With r2SCAN ΔSCF on r2SCAN+rVV10 geometries, we obtain for a surface In atom (bonded to 3 P, and to N of the adsorbate; 0.4 Å below the adsorbate-free surface's top heavy atom) beside the adsorbed product of the step Ti(NMe2)4 → Ti(NMe2)3* + NMe2* on pristine InP (110) facet (adsorption density 0.68 nm⁻²) (remark: its lab check passed, but had no case like this; the product may have lower forms) a core-level In 3d5/2 binding-energy shift (relative to the substrate's own line) of -0.03 eV, an initial-state part of the In 3d5/2 shift (relative to the substrate's own line) of -0.19 eV and a final-state (screening) part of the In 3d5/2 shift (relative to the substrate's own line) of 0.16 eV.